DFT results

PBE run on LuCu2InO4 (P-3m1) (remark: doubtful) finished: E_f = -1.72 eV per atom
LDA run on YInGa2O6 (R3) finished: E_f = -2.55 eV per atom
PBEsol run on Ti3Al3C5 (P6_3/mmc) finished: E_f = -0.51 eV per atom
PBE run on Co2NiPt (I4/mmm) finished: E_f = -0.06 eV per atom
SevenNet-l3i5 (machine-learned potential) run on PdPt2Si3 (P4mm) finished: E_f = -0.55 eV per atom
PBEsol run on BaGe (Cmcm) finished: E_f = -0.65 eV per atom
PBEsol run on ordered Sn0.25Si0.25Ge0.5 (Pmm2) finished: E_f = 0.08 eV per atom
PBEsol run on Al2CTe (R3m) finished: E_f = 0.07 eV per atom
LDA run on As2CoAlO6 (Pmm2) (remark: doubtful: it includes the strain energy of another functional's geometry) finished: E_f = -1.48 eV per atom
MACE-MPA-0+D3(BJ) (machine-learned potential) run on ordered InGa0.5Al0.5Se3 (Cm) finished: E_f = -0.59 eV per atom
MACE-MPA-0 (machine-learned potential) run on Co3Ag (Imm2) finished: E_f = 0.32 eV per atom
PET-OMat-S (machine-learned potential) run on Sc2AlIn3N6 (P2/m) finished: E_f = -0.64 eV per atom
LDA run on Ti3Ga (I4/mmm) finished: E_f = -0.36 eV per atom
PBE+U run on FeZnCr4O8 (Cm) finished: E_f = -2.22 eV per atom
PBE+D3(BJ) run on ordered AlSb0.5As0.5 (Pmn2_1) finished: E_f = -0.23 eV per atom
PBEsol run on Ta4CN (P31m) finished: E_f = -0.86 eV per atom
PBEsol run on KFeHf2O6 (Amm2) (remark: not the ground state) finished: E_f = -2.46 eV per atom
PBE run on ordered Mg0.5Zn0.5O (Pm) finished: E_f = -2.05 eV per atom
MACE-MPA-0 (machine-learned potential) run on CdGeN2 (R3m) finished: E_f = 0.25 eV per atom
LAK run on Pt4GeSi3 (Pm) (remark: doubtful: it includes the strain energy of another functional's geometry) finished: E_f = -0.55 eV per atom
PBE run on CO2 (P6_222) (remark: doubtful: it includes the strain energy of another functional's geometry) finished: E_f = -0.56 eV per atom
r²SCAN run on TiMoRe2 (Fm-3m) (remark: doubtful: it includes the strain energy of another functional's geometry) finished: E_f = -0.35 eV per atom
MS2 run on GeSi4C (Cm) (remark: doubtful: it includes the strain energy of another functional's geometry) finished: E_f = 0.21 eV per atom
MACE-MPA-0 (machine-learned potential) run on ordered PbSnSe0.5Te1.5 (Pmmm) finished: E_f = -0.39 eV per atom